Calculated properties

We ran r2SCAN+rVV10 on a lone Mg adatom at a square-microfaceted A step on Cu(111) and found that its first-neighbor distance to Cu at the foot of the step is 2.56 Å, its AIM atomic charge at the step's foot is 1.32 e and its unsigned Hirshfeld atomic spin moment at the foot of the step is 0.00 μB.